Computed values

| compound | space group | system | method | remark | result |
|---|---|---|---|---|---|
| the reaction Ru(EtCp)* + H* → Ru* + EtCpH* on Al-terminated RuAl(100) | - | EtCpH: 1-ethylcyclopentadiene | RPBE//rev-vdW-DF2 | the saddle is only one stage's, and another may be higher; a much lower path may exist; DFT didn't follow the whole path | ΔE‡ from the separately adsorbed reactants 2.72 eV |
| Mn-doped (11-21)[1-100] symmetric tilt grain boundary in hcp Ru | - | solute in place of Ru, solute density per area 2.39 nm⁻² | PBEsol + Landauer transport | the same calculation in r2SCAN missed its lab check on pure metals' clean boundaries; the functionals differ widely on the added resistance; what a magnetic solute adds depends strongly on the functional; may not be converged | impurity-induced excess boundary resistance (resistance × area) 0.048 fΩ m²; Sharvin-corrected specific resistance 0.446 fΩ m²; average reflection probability R 41.0 %; area-normalized Landauer conductance 0.9205 ×10¹⁵ S/m² |
| GeBr2⁺ formation from gas-phase GeBr3 (e⁻ + GeBr3 → GeBr2⁺ + Br + 2e⁻) | - | - | r2SCAN-D4//ωB97X-D3(BJ) | not checked against measurements | thermodynamic energy threshold E_thr at 0 K 11.21 eV |
| the gas-phase reaction Hf(NMe2)3(OtBu) → Hf(NMe2)3(OH) + Me2C=CH2 | - | - | transition-state theory on CCSD(T)//PBE0-D3(BJ) | not checked against measurements | base-10 logarithm of the high-pressure limiting rate constant (in s⁻¹) at 200 °C -16.2; base-10 logarithm of the high-pressure limiting rate constant (in s⁻¹) at 300 °C -11.0; base-10 logarithm of the high-pressure limiting rate constant (in s⁻¹) at 400 °C -7.3 |
| t-ZrO2 (110) slab in vacuum (P42/nmc, 5 cation layers) | - | symmetry-restricted bare slab, Miller indices for a 3.6 × 3.6 × 5.2 Å cell | r2SCAN+rVV10 | not checked against measurements; keeps its phase only while its symmetry is held | average bond length d_avg of surface O coordinated to 2 metal atoms 2.05 Å; average Bader charge on surface O atoms bonded to 2 cations -1.27 e; average bond length d_avg of surface O coordinated to 4 metal atoms 2.25 Å; average Bader charge on surface O atoms bonded to 4 cations -1.35 e |
| restructured amorphous InGaZnO4 bearing OH groups, of which 0.9 per nm² have been replaced with chlorine | - | reaction OH(surface) + HCl(g) → Cl(surface) + H2O(g), periodic surface cell, 1.16 nm² in area | HSE06//r2SCAN+rVV10 | not checked against measurements; one patch of a glass that a learned potential made | cumulative average reaction energy up to this coverage, starting from zero -0.95 eV |
| NiSi | Pnma | interstitial Li | PBEsol on r2SCAN geometries | not checked against measurements | dissolution energy of Li, referenced to bulk Li 1.54 eV |
| perovskite-phase SrTiO3 with Zn occupying 1 of the Sr sites in 4 formula units | - | stress-free, space group Pm | DD-PBE0 on r2SCAN+rVV10 geometries | not checked against measurements | theoretical bandgap 3.94 eV |